Computed values

DFT (PBEsol) gives Ga4AlN5 (Imm2) a lowest zone-centre optic mode frequency (negative when imaginary) of 123.3 1/cm, an average κL at 300 K of 100.5 W m-1 K-1 and a mean κ_lat of the monoisotopic crystal at T = 300 K of 109.2 W m-1 K-1.